Computed values

Crystal & Theory & Remark & Thermochemical threshold energy at 0 K [eV] \\
\hline
gas-phase dissociative electron attachment e⁻ + MoCl5(OSiMe3) → MoCl4(OSiMe3) + Cl⁻ & ωB97M-V//ωB97X-D3(BJ) & not checked against measurements; far from the other functionals & -2.62 \\
gas-phase ion-pair formation e⁻ + ZnEt(NMe2) → ZnEt⁻ + NMe2⁺ (rearranged) + e⁻ & ωB97M-V//ωB97X-D3(BJ) & not checked against measurements & 7.87 \\